{"compound": "Pt6 cluster adsorbed on clean ZrN(100)", "system": "lowest form found, unreacted with the surface", "method": "RPBE", "remark": "the same calculation in r2SCAN+rVV10 missed its lab check; a larger cell may hold a lower, longer shape", "energy gain per atom on clustering of isolated adatoms (positive if clustering is favourable) [eV]": 0.33, "detachment energy of one atom to an isolated adatom [eV]": 0.63, "E_f/atom, referenced to the bulk metal [eV]": 0.12, "Eb = (E_slab + n E_atom − E_cluster/slab)/n [eV]": 4.71, "splitting energy into 4-atom + 2-atom adsorbed clusters [eV]": 0.86, "splitting energy into 3-atom + 3-atom adsorbed clusters [eV]": 0.71}
{"compound": "IrF5/IrAl(110) with mixed Al/Ir termination", "method": "RPBE//rev-vdW-DF2", "remark": "the same calculation in rev-vdW-DF2 missed its lab check on binding energies; some starts fell apart, so it may be short-lived", "free energy of adsorption with harmonic vibrational contributions at 200 °C and 10 Pa [eV]": -3.10, "free energy of adsorption with harmonic vibrational contributions at 300 °C and 10 Pa [eV]": -2.80, "free energy of adsorption with harmonic vibrational contributions at 400 °C and 10 Pa [eV]": -2.49}